DFT results

the aqueous cleavage of the Si-Br bond of SiH2(SiH3)-Br (a cluster model of silicon after a halogen's etch) by OH⁻, 3 further explicit waters, etchant at 1 mol/L, direct path with no adduct by PBE0-D3(BJ)/SMD//B3LYP-D4 (remark: this method missed its lab check; rough, as its top isn't a saddle) → Gibbs energy of activation at 25 °C taken as the largest increase from the reactants or any preceding minimum 33.5 kJ mol⁻¹, base-10 logarithm of the per-bond Eyring rate in s⁻¹ at 25 °C and an etchant concentration of 1 mol L⁻¹ 6.9
TiO2 (anatase), single-domain (101) film, +2% epitaxial strain, C2/m phase, parent anatase axes, T = 0 K, fixed strain by PBEsol (remark: the same calculation in r2SCAN+rVV10 missed its lab check) → ΔD/(ε0 ΔE) normal to the film between E = ±1 MV/cm 49.4, out-of-plane induced polarization at 1 MV/cm 4.28 μC cm⁻², capacitive energy density at 1 MV/cm (E ⊥ film plane) 2.13 J/cm³
amorphous HfO2 between TiN(001) electrodes with 5.2 more O per nm², Hf atom (bonded to 6 O at 1.96 to 2.54 Å; 2.6 Å from the defect's centre; 5.5 Å into the amorphous HfO2 from the electrode's outer plane) at an O vacancy (4.2 Å into the amorphous HfO2 from the electrode's outer plane) in a stack by r²SCAN ΔSCF (remark: atoms' shifts narrowly missed their lab check; one small model of the interface; the stack has a lower, rebuilt form; includes a wider rearrangement of the stack; atoms move off their sites; the defect has rebonded away from its first site; the oxide's binding energies are probably too high) → ΔEB(Hf 4f) relative to HfF4 vapor (solid referred to the Fermi level, vapor to the vacuum level) -8.59 eV
osmium (P6_3/mmc, hexagonal), unsupported nanowire of diameter 0.64 nm with its axis along [0001], made, 10 atoms/cell by RPBE on rescaled r²SCAN geometries (remark: functionals differ widely on its moments) → Fermi-level DOS per atom 1.01 states/(eV atom)
alpha-quartz germania, P_i defect by HSE06 (remark: this charge state isn't settled) → nearest-neighbor P-O distance (charge state +5) 1.50 Å, nearest-neighbor P-O distance (charge state +4) 1.53 Å, nearest-neighbor P-O distance (charge state +3) 1.61 Å, nearest-neighbor P-O distance (charge state +2) 1.62 Å, nearest-neighbor P-O distance (charge state +1) 1.54 Å, nearest-neighbor P-O distance (charge state -1) 1.55 Å
amorphous InGaZnO_x (In/Ga/Zn molar ratio 10/1/1), hydroxyl's O at an O vacancy holding two H (charge +2) by LAK ΔSCF on r²SCAN geometries (remark: a learned potential made the glass) → 1σ spread of the O 1s core-level binding-energy shift over 4 sites 0.31 eV
oxygen vacancy (V_O) in amorphous indium gallium zinc oxide with In:Ga:Zn = 4:1:1, independent structural model 7 with 174 atoms by r²SCAN + transition-state theory (remark: a learned potential made the glass; not checked against measurements) → log10(D [cm²/s]) (q = +2, T = 100 °C) -21.4, log10(D [cm²/s]) (q = +2, T = 200 °C) -17.3, log10(D [cm²/s]) (q = +2, T = 300 °C) -14.7, log10(D [cm²/s]) (q = +2, T = 400 °C) -12.9
W(110) whose terrace holds 3.5 O atoms per nm², etch step *WO + *O → WO2(g) (the W is an adatom, and takes O from the terrace), surface area of 1.13 nm² per cell by rev-vdW-DF2//r²SCAN+rVV10 (remark: not checked against measurements) → ΔEr for forming the separated products 5.92 eV, ΔE_rxn (to adsorbed products) 0.24 eV, product desorption energy 5.67 eV, reaction energy to the adsorbed product in its lowest form found -0.51 eV, E_des of the product from its lowest-energy adsorbed state found 6.43 eV
amorphous gallium zinc oxide with an atomic Ga:Zn ratio of 2:1, 14 O atoms (those within 4 Å of the defect) at an O vacancy holding one H (charge +1; as H on metal; the missing O was bonded to 3 Ga; nearest metals Ga at 1.8 Å, Ga at 2.0 Å, Ga at 2.3 Å, Zn at 3.2 Å and Ga at 3.3 Å) by r2SCAN (remark: not checked against measurements; a learned potential made the glass; without the cell's charged background, about 0.2 eV higher per unit of positive charge) → average initial-state O 1s BE shift vs. the same atoms in the defect-free cell 0.22 eV
free-standing (001) slab of polar orthorhombic (Pca21) ZrO2 with 6 cation layers, 1 by 2 cell, polar axis c, positive face gains 3 F⁻ and negative face has as many O swapped out for F per 53 Å² cell by one-shot HSE06 on r²SCAN+rVV10 orbitals and geometries (remark: not checked against measurements; includes the effect of the field from its faces' net charge) → area-normalized excess energy ΔE/2A (average of both faces, relative to the crystal and free HF and H2O at 0 K) 0.379 J/m^2, energy above the monoclinic bulk (space group P21/c), with HF and H2O referenced to the free molecules at 0 K 167.7 meV per cation
boron carbide (Cm, monoclinic), Si_i defect by DD-RSH-CAM (remark: a lower state may be missing; this method missed its lab check) → (2+/4+) defect level above the top of the valence band 0.81 eV, (2+/4+) defect level below the bottom of the conduction band 3.21 eV
ditantalum silicide (I4/mcm, tetragonal), single-crystalline, (001) top surface, in-plane current with I ⟂ [100], specularity parameter p = 0 at all surfaces by r²SCAN + a Boltzmann size-effect model (remark: not checked against measurements; its bulk resistivity comes from a calculation that missed its lab check) → thin-film resistivity at 295 K and 5 nm thickness 64.5 μΩ cm, thin-film resistivity at 295 K and 10 nm thickness 53.3 μΩ cm, thin-film resistivity at 295 K and 20 nm thickness 47.8 μΩ cm